r²SCAN gives an O atom (bonded to 2 In and 1 Ga; 3.98 Å from the defect) at an O vacancy holding two H (charge +2; as one H on metal and a hydroxyl; the missing O was bonded to 2 Ga and 1 Zn; nearest metals Ga at 2.0 Å, Zn at 2.1 Å, Ga at 2.5 Å, Ga at 3.1 Å and In at 3.4 Å) in InGaZnO₄ (amorphous) (remark: such values missed their lab check; a learned potential made the glass) a ¹⁷O quadrupole coupling constant (C_Q) of 3.99 MHz and an electric field gradient asymmetry parameter of 0.01.